compound	symmetry	theory	lowest optical phonon at the zone centre (negative if imaginary) [cm⁻¹]
Nb3Co2Al3	P-62m	r2SCAN meta-GGA	137.9